Simulation summary

With DFT (r2SCAN), we obtain for BaBe12B in Fm-3c a volumetric mass density of 2.94 g/cm3, an energy relative to competing phases of 93 meV atom⁻¹, a crystal binding energy relative to isolated atoms of 3.79 eV per atom and a DOS at EF of 0.24 per eV per atom.